Simulation summary

compound & space group & functional & remark & formation energy [eV per atom] \\
\hline
MgLuNi4 & F-43m, cubic & mBEEF & - & -0.42 \\
La2DyAg & I4/mmm & PBEsol & - & -0.12 \\
MnCoLiAu6 & Cm & SevenNet-0 (machine-learned potential) & - & -0.06 \\
Au3Ag2Zn & Cmmm, orthorhombic & MACE-MPA-0 (machine-learned potential) & - & -0.11 \\
CsTlLi2Br4 & I-42m, tetragonal & r2SCAN & - & -1.62 \\
MgCd3Zn2Se6 & P3m1 & WC & - & -0.69 \\
Zr6GeBi2 & P-62c, hexagonal & PBEsol & - & -0.45 \\
Sr3Ni & P6_322, hexagonal & r2SCAN+rVV10 & - & 0.06 \\
TlGaCl6 & C2, monoclinic & PET-MAD-S 1.6+D3(BJ) (machine-learned potential) & - & -1.15 \\
Y2S2Te & Immm, orthorhombic & PBEsol & - & -1.89 \\
K2Al2Se3S & Pm & mBEEF & doubtful: it includes the strain energy of another functional's geometry & -1.33 \\
Ti2FeIr2CuGa2 & I-4 & PBEsol & - & -0.56 \\
CdBi2S4 & R-3m, rhombohedral & rev-vdW-DF2 & - & -0.53 \\
Rb2PtF6 & P-3m1, trigonal & PBEsol & - & -2.17 \\
Pb2VO4 & I4/mmm & r2SCAN & - & -1.82 \\
Nb2CoZn & P4/mmm, tetragonal & vdW-DF & doubtful: it includes the strain energy of another functional's geometry & -0.04 \\
Zr4TiC4 & I4/m & OFR2 & doubtful: it includes the strain energy of another functional's geometry & -0.94 \\
V3Se4Te2 & P3m1, trigonal & HSE06+D3(BJ) & doubtful: it includes the strain energy of another functional's geometry & -0.66 \\
Ti3VN2 & Imma & SevenNet-l3i5 (machine-learned potential) & - & -1.26 \\
NiPt3S4 & Fmmm, orthorhombic & LDA & - & -0.50 \\
CS2 & Cmce, orthorhombic & r2SCAN+rVV10 & - & 0.21 \\
Co3Rh5 & P4/mmm, tetragonal & r2SCAN & doubtful & 0.02 \\
ScBi3Sb2S9 & P3m1, trigonal & MACE-MPA-0+D3(BJ) (machine-learned potential) & - & -0.68 \\
ZrPt4S4Se6 & P3m1, trigonal & rev-vdW-DF2 & - & -0.63 \\